Computed values

formula	space group	case	functional	remark	result
amorphous Si$_3$N$_4$ with surface densities of 4.3 NH$_2$ and 4.3 NH per nm²	-	reaction Mo(CO)6 → Mo(CO)5* + CO at a full inhibitor layer of butanal (bound by butanal → C4H8O*; 0.9 per nm²), 1.16 nm² surface unit cell	ωB97M-V//r2SCAN+rVV10	not checked against measurements; its edge-sharing tetrahedra may be unusually reactive; one patch of a glass that a learned potential made; the slab has a lower form	apparent barrier (transition state vs. separated reactants) 0.55 eV; ΔE‡ (from the adsorbed state) 1.21 eV; ΔE$_{TS}$, inhibited minus uninhibited surface, each at its best site -0.02 eV; reaction energy from the separated reactants to the adsorbed products -0.14 eV; overall reaction energy, separated reactants to separated products 0.01 eV
amorphous InGaZnO$_4$	-	In atom (bonded to 6 O; 3.86 Å from the defect) at an O vacancy (charge 0; the missing O was bonded to 1 In and 3 Ga; nearest metals Ga at 1.8 Å, Ga at 2.3 Å, Ga at 2.3 Å, In at 2.4 Å and Ga at 3.6 Å)	HSE06 on r2SCAN geometries	such values missed their lab check, which had only other elements; a learned potential made the glass; it may ionize in a larger cell	quadrupole coupling constant C_Q of ¹¹⁵In -219 MHz
YRh$_4$B$_4$	No. 137	r2SCAN-optimized geometry	LAK + Boltzmann transport with a constant mean free path	the same calculation in r2SCAN missed its lab check	initial slope dρ_H/dB of the ordinary Hall resistivity for B ∥ a at 295 K (negative if electron-like) -0.696 ×10⁻¹⁰ m³/C; R$_H$ (ordinary, B → 0, B ∥ c, T = 295 K, negative if electron-like) -3.41 ×10⁻¹⁰ m³/C; directionally averaged low-field Hall coefficient R$_0$ at T = 295 K -1.60 ×10⁻¹⁰ m³/C
amorphous InGaZnO_x (In/Ga/Zn molar ratio 5/1/3)	-	O atom (bonded to 4 In; 3.06 Å from the defect) at an O vacancy holding two H (charge 0; as two H on metals; the missing O was bonded to 3 In and 1 Ga; nearest metals Ga at 1.9 Å, In at 2.3 Å, In at 2.3 Å, In at 2.4 Å and In at 3.5 Å)	r²SCAN	such values missed their lab check; a learned potential made the glass	nuclear quadrupole coupling constant C_Q of ¹⁷O -2.15 MHz; quadrupolar asymmetry 0.64
wurtzite GaN	P63mc	interstitial Rh, net spin 0 μB at charge +3 and 1 μB at charge +2	HSE06	such energies were too low in their lab check	E$_{em}$ for electron capture at q = +3 (vertical, if radiative) 1.41 eV; Franck-Condon photoionization energy for electron release from charge +2 3.06 eV; vertical emission energy for recombination of a valence band hole with the defect in charge state +2 0.15 eV; vertical hole photoionization energy of the defect in charge state +3 1.80 eV
adsorbed SiH$_2$I on the Si-terminated (111) surface of CoSi$_2$ at a preadsorbed Si coverage of 16.1 atoms nm⁻²	-	1.12 nm² surface supercell	r2SCAN+rVV10//rev-vdW-DF2	the same calculation in rev-vdW-DF2 missed its lab check on clean surfaces	formation energy referenced to gas-phase SiH$_4$, HI and H$_2$ -1.64 eV; change in E$_{ads}$ with respect to the pristine surface (positive = less strongly bound) 0.32 eV
gas-phase reaction CH3C(CH2)NC(CH3)NCCH2 → CH3C(CH2)NCCH2 + CH2CNH	-	-	CCSD(T)//PBE0-D3(BJ)	the same calculation in ωB97M-V missed its lab check on main-group barriers	ΔH‡_298 (single step) 234.8 kJ/mol
SiH$_2$N(C(CH$_3$)(NCH(CH$_3$)$_2$))(CH(CH$_3$)$_2$) surface species on Cu(111)	-	-	r2SCAN+rVV10//rev-vdW-DF2	the same calculation in rev-vdW-DF2 missed its lab check	E$_f$ (vs. CH$_4$(g), NH$_3$(g), SiH$_4$(g), H$_2$(g)) 5.73 eV
the gas-phase reaction SiCl3(iPr-amd) → SiCl3 + iPr-amd	-	iPr-amd: N,N'-diisopropylacetamidinato	a collision-limit estimate on PBE0-D3(BJ)	not checked against measurements	log10 of an upper bound on the high-pressure rate constant in s⁻¹ at 200 °C -23.1; log10 of an upper bound on the high-pressure rate constant in s⁻¹ at 300 °C -15.4; log10 of an upper bound on the high-pressure rate constant in s⁻¹ at 400 °C -10.0
V_O in a monoclinic-HfO$_2$(001) stack between Ti$_3$AlC(001) electrodes	-	3-fold Hf-coordinated site in m-HfO$_2$, 7.4 Å from the electrode's outermost plane at interface 1, 7.5×10¹³ cm⁻²	HSE06	one site in one model; includes a false magnetism of the electrode	defect charge q for the Fermi level at that of the electrode 0.00 e; Bader electron transfer from the defect to the electrode 0.00; shortest Hf···Hf distance across the vacancy site 3.28 Å
gadolinium- and scandium-doped Pca2_1 ZrO$_2$ with the two dopants on 3.12% and 3.12% of the cation sites respectively and 1.56% of the O sites vacant for charge compensation	-	fully relaxed, single Zr$_{30}$GdScO$_{63}$ SQS	LDA	not checked against measurements	B$_H$ 221 GPa; modulus of rigidity (Hill average) 102 GPa
HfZrO4	Pc	N on O's site next to a vacancy of O, polar orthorhombic phase, Hf and Zr in alternate (001) planes, charge -1, on the O site with 2 Hf at 2.12 to 2.24 Å and 2 Zr at 2.15 to 2.26 Å and the O site with 2 Hf at 2.13 to 2.25 Å and 2 Zr at 2.13 to 2.26 Å, atom: Hf with 5 O at 2.07 to 2.23 Å and 1 N at 2.13 Å, 2.1 Å from the defect	r²SCAN	-	QTAIM atomic charge of Hf in the ground state 2.36 e; change in Hf Bader charge relative to the perfect crystal -0.30 e
gaseous Fe(chd)(CO)2⁺	-	doublet, cation of: dicarbonyl(1,3-cyclohexadiene)iron	B2GP-PLYP-D3(BJ)//ωB97X-D3(BJ)	-	ΔE$_{elec}$ (quartet − doublet) 0.67 eV
(Zn, Si)-codoped w-AlN with Zn on 8.33% and Si on 8.33% of cation sites	-	fully relaxed, single Al$_{40}$Zn$_4$Si$_4$N$_{48}$ SQS	r2SCAN+rVV10	-	cell volume normalised by the number of cation sites 20.77 Å³; c/a 1.609; average internal cell parameter u, in units of c 0.3806
boron–scandium neutral-atom pair in isolation	-	lowest state identified, atoms colliding head-on, vs. initial relative kinetic energy	scalar-relativistic PBE0	not checked against measurements	minimum internuclear distance at a collision energy of 1000 eV 0.3044 Å; minimum internuclear distance at a collision energy of 3000 eV 0.1793 Å
Si(100)-2×1:H, with a single H on every dimer atom	-	reaction PH2(tBu) → PH(tBu)* + H* (opening one of the surface's Si-Si bonds; PH2(tBu) = (tert-butyl)phosphine), 1.18 nm² surface unit cell	ωB97M-V//r2SCAN+rVV10	not checked against measurements	reaction energy from the separated reactants to the adsorbed products -0.61 eV
the gas-phase reaction LaCp2(NiPr2) → LaCp2 + NiPr2	-	-	CCSD(T)//PBE0-D3(BJ)	not checked against measurements; a large T1 diagnostic	bond dissociation enthalpy (BDE) at 298 K 360.4 kJ/mol
amorphous Ga-Zn oxide (Ga:Zn = 1:1)	-	Zn atom (neighbours O at 1.87, 1.90 and 1.91 Å; nearest metal Ga at 3.03 Å; 2.11 Å from the defect) at an O vacancy (charge +1; the missing O was bonded to 1 Ga and 3 Zn; nearest metals Ga at 1.8 Å, Zn at 2.1 Å, Zn at 2.7 Å, Ga at 2.8 Å and Zn at 3.1 Å)	LAK on r2SCAN geometries	a learned potential made the glass; this form is never the stable one in HSE06	s-orbital spin population in the atom's PAW sphere -0.002 electrons; p-orbital spin population in the atom's PAW sphere 0.005 electrons; net spin of d character in the atom's projector augmented-wave sphere 0.011 electrons
gas-phase dissociative electron attachment e⁻ + WO(NMe2)2 → W(NMe2)2 + O⁻	-	-	r2SCAN-D4//ωB97X-D3(BJ)	not checked against measurements; a ground state's spin is unsure	thermochemical onset at 0 K 6.79 eV
W(110) (clean surface)	-	trichloro(cyclopentadienyl)hafnium adsorbed on a full inhibitor layer of (dimethylamino)trimethylsilane (bound by SiMe3(NMe2) → SiC5H14N* + ½ H2; 2.0 per nm²), less one molecule per cell,, lateral cell area 1.48 nm², under 10 Pa of gas	transition-state theory on rev-vdW-DF2//r2SCAN+rVV10	not checked against measurements; with estimated vibrations	log10 of the equilibrium fractional coverage by the intact molecule at 250 °C, ignoring reactions 0.0
amorphous InGaZnO_x (In/Ga/Zn molar ratio 1/3/2)	-	O vacancy holding one H (charge +1)	r²SCAN	not checked against measurements; a learned potential made the glass; without the cell's charged background, about 0.2 eV higher per unit of positive charge; with the core hole its sign may differ	initial-state ΔE$_B$(O 1s) (mean for the defect's O neighbors within 4 Å, referenced to the same atoms in the defect-free cell, averaged over 17 sites) 0.14 eV; initial-state O 1s binding energy shift (averaged over O atoms within 4 Å of the defect, relative to the same atoms in the defect-free structure, minimum of 17 sites) -0.08 eV; initial-state O 1s binding energy shift (averaged over O atoms within 4 Å of the defect, relative to the same atoms in the defect-free structure, maximum of 17 sites) 0.30 eV
gas-phase reaction Cu(nacnac)(NH3) → Cu(nacnac) + NH3	-	nacnac: N,N'-dimethyl-2,4-pentanediiminato	a collision-limit estimate on ωB97M-V//PBE0-D3(BJ)	not checked against measurements	log10 of an upper bound on the high-pressure rate constant in s⁻¹ at 200 °C 8.4; log10 of an upper bound on the high-pressure rate constant in s⁻¹ at 300 °C 9.8; log10 of an upper bound on the high-pressure rate constant in s⁻¹ at 400 °C 10.8
a free-standing (110) film of 4 cation layers cut from α-PbO2-type (Pbcn) TiO2	-	indexed on a 4.5 × 5.5 × 4.9 Å cell, bare	PBEsol on r2SCAN+rVV10 geometries	not checked against measurements	surface energy γ (mean of both faces) 1.0 J m⁻²; absolute vacuum-level difference between the two surfaces 0.00 eV
Mo(110) (clean surface)	-	phenol adsorbed, 1.12 nm² surface unit cell	transition-state theory on rev-vdW-DF2//r2SCAN+rVV10	this method missed its lab check on desorption	E$_a$(molecular desorption, 250 °C) in the Arrhenius rate law 2.71 eV; decadic logarithm of the molecular desorption rate constant in s⁻¹ at 150 °C -13.6; decadic logarithm of the molecular desorption rate constant in s⁻¹ at 250 °C -7.4; decadic logarithm of the molecular desorption rate constant in s⁻¹ at 350 °C -3.3; decadic logarithm of the molecular desorption rate constant in s⁻¹ at 450 °C -0.3